Calculated properties

gaseous Ni(EtCp)H, name: (ethylcyclopentadienyl)hydridonickel
functional: ωB97M-V//ωB97X-D3(BJ)
ground-state spin multiplicity: 3

perovskite PbZrO3, stress-free, space group R3c, pseudocubic axes a ≤ b ≤ c, single domain at 0 K and fixed strain
functional: DFT-LDA
remark: not checked against measurements; the cell is polar, so this may be a frozen ferroelectric's response
lowest principal static permittivity: 45.5
middle principal static permittivity: 77.9
highest principal static permittivity: 78.6

monoclinic HfO₂(1̄11) hydroxylated to 2.3 bridged and 2.3 terminal OH groups/nm², O atom (bonded to H and S; donating an H bond to O) of intact adsorbed MeSO3H, 0.76 nm⁻² coverage
functional: PBEsol ΔSCF on r²SCAN+rVV10 geometries
remark: its lab check passed, but had no case like this; at best metastable, as a reacted form is lower
core-level O 1s binding energy (from the vacuum level of the adsorbate-free surface, calibrated to one measured line): 539.69 eV
core-level O 1s binding-energy shift (relative to the substrate's own line): 4.34 eV

amorphous Al₂O₃ with 7.2 OH/nm², reaction [C4H10N]* + MoO2Cl2 → Cl* + [C4H10N]MoO2Cl at a full inhibitor layer of butylamine (bound by BuNH2 + OH* → C4H10N* + H2O; 3.6 per nm²), 1.11 nm² of surface per supercell
functional: ωB97M-V//r²SCAN+rVV10
remark: not checked against measurements; from a constrained structure, not a true saddle; one patch of a glass that a learned potential made; the slab has a lower form
transition-state energy (relative to the separated reactants): 0.43 eV
activation barrier (from the adsorbed state): 1.45 eV

amorphous multicomponent oxide with In, Ga and Zn cations in a mole ratio of 5:1:3, Zn atom (bonded to 4 O; 3.26 Å from the defect) at interstitial H (charge +1; as a hydroxyl; nearest metals In at 2.5 Å, In at 2.7 Å, Zn at 2.8 Å, In at 2.9 Å and In at 3.0 Å)
functional: LAK on r²SCAN geometries
remark: such values missed their lab check; a learned potential made the glass
quadrupole coupling C_Q of ⁶⁷Zn: 15.8 MHz

gas-phase reaction HfFCl3 → HfFCl2 + Cl
functional: a collision-limit estimate on r²SCAN-D4//PBE0-D3(BJ)
remark: not checked against measurements
log10 of an upper bound on the high-pressure rate constant in s⁻¹ (200 °C): -38.7
log10 of an upper bound on the high-pressure rate constant in s⁻¹ (300 °C): -29.0
log10 of an upper bound on the high-pressure rate constant in s⁻¹ (400 °C): -22.2

Y-substituted wurtzite AlN (16.7% cation-site substitution), (0001) thin film under +3% biaxial strain, one quasirandom Al₄₀Y₈N₄₈ supercell, monodomain state
functional: DFT (PBEsol)
remark: the same calculation in r2SCAN+rVV10 missed its lab check
piezoelectric constant d33,f of a clamped film (along its normal): 11.85 pm/V

cleavage of adsorbed SiHOCH(CH₂N(CH₃)₂)(CH₃) into surface-bound 1-dimethylamino-2-propoxide and SiH on the nickel-terminated (100) face of delta-Ni₂Si (axes chosen so that b < a < c), dmap: 1-dimethylamino-2-propoxide
functional: harmonic transition-state theory on optB88-vdW//rev-vdW-DF2
remark: the same calculation in rev-vdW-DF2 missed its lab check on barriers
log10 of the forward rate constant in s⁻¹ (200 °C): 1.6
log10 of the forward rate constant in s⁻¹ (300 °C): 3.5
log10 of the forward rate constant in s⁻¹ (400 °C): 4.8
log10 of the backward rate constant in s⁻¹ (300 °C, per site at unit coverages): 6.1